{"compound": "ordered Hf₀.₅Zr₀.₅O₂", "space_group": "Pc", "system": "Sc incorporated on the Hf sublattice paired with Si incorporated on the Hf sublattice, polar orthorhombic phase, Hf and Zr in alternate (001) planes, charge 0, spin 1/2, about C1 symmetry, nucleus: Sc with 7 O at 2.04 to 2.80 Å, part of the defect, 2.8 Å from the atom with the most spin", "method": "HSE", "remark": "transition-metal guests' couplings missed their lab check; a lower, rearranged state exists", "isotropic ⁴⁵Sc hyperfine coupling constant A_iso [MHz]": -2.99, "axial ⁴⁵Sc HFC parameter b (A∥ = A_iso + 2b) [MHz]": 0.70}
{"compound": "hafnium oxide (HfO₂)", "space_group": "Pca2₁", "system": "Sc incorporated on the Hf sublattice paired with Ta incorporated on the Hf sublattice, charge +1, spin 1/2, about C1 symmetry, nucleus: Sc with 7 O at 2.10 to 2.30 Å, part of the defect, 2.15 Å from the atom with the most spin", "method": "PBEsol on HSE06 geometries", "remark": "transition-metal guests' couplings missed their lab check; the electron may be partly the host's own", "isotropic ⁴⁵Sc hyperfine coupling constant A_iso [MHz]": -10.5, "axial ⁴⁵Sc HFC parameter b (A∥ = A_iso + 2b) [MHz]": -0.39}
{"compound": "hexagonal gallium nitride", "system": "Mn incorporated on the Ga sublattice paired with Sc incorporated on the Ga sublattice, charge 0, spin 2, about Cs symmetry, nucleus: Sc with 4 N at 2.05 to 2.09 Å, part of the defect, 3.17 Å from the atom with the most spin", "method": "PBEsol on HSE06 geometries", "remark": "transition-metal guests' couplings missed their lab check", "isotropic ⁴⁵Sc hyperfine coupling constant A_iso [MHz]": 1.25, "axial ⁴⁵Sc HFC parameter b (A∥ = A_iso + 2b) [MHz]": 0.51}
{"compound": "B1 magnesium oxide", "system": "Sc incorporated on the Mg sublattice paired with a missing Mg atom, charge +2, spin 3/2, about C2v symmetry, nucleus: Sc with 6 O at 2.05 to 2.17 Å, part of the defect, 3.57 Å from the atom with the most spin", "method": "HSE", "remark": "transition-metal guests' couplings missed their lab check", "isotropic ⁴⁵Sc hyperfine coupling constant A_iso [MHz]": -0.18, "axial ⁴⁵Sc HFC parameter b (A∥ = A_iso + 2b) [MHz]": 0.16}
{"compound": "hafnium silicate (HfSiO₄)", "space_group": "I4₁/amd", "system": "Sc incorporated on the Hf sublattice, charge 0, spin 1/2, about C1 symmetry, nucleus: Sc with 8 O at 2.08 to 2.71 Å, part of the defect, 2.71 Å from the atom with the most spin", "method": "HSE", "remark": "transition-metal guests' couplings missed their lab check; a lower, rearranged state exists", "isotropic ⁴⁵Sc hyperfine coupling constant A_iso [MHz]": -8.97, "axial ⁴⁵Sc HFC parameter b (A∥ = A_iso + 2b) [MHz]": 1.05}
{"compound": "wurtzite aluminum nitride", "space_group": "P6₃mc", "system": "Sc incorporated on the Al sublattice paired with a missing Al atom, charge -1, spin 1, about Cs symmetry, nucleus: Sc with 5 N at 1.96 to 2.73 Å, part of the defect, 4.32 Å from the atom with the most spin", "method": "HSE", "remark": "transition-metal guests' couplings missed their lab check", "isotropic ⁴⁵Sc hyperfine coupling constant A_iso [MHz]": -1.63, "axial ⁴⁵Sc HFC parameter b (A∥ = A_iso + 2b) [MHz]": 0.59}